Calculated properties

copper in Fm-3m, No. 225, Cl_Cu + H_i defect complex, 108-site supercell, pair distance 2.46 Å, no shared host neighbors, H coordinated to 5 Cu
functional: DFT (r2SCAN)
d_min(H-Cu): 1.67 Å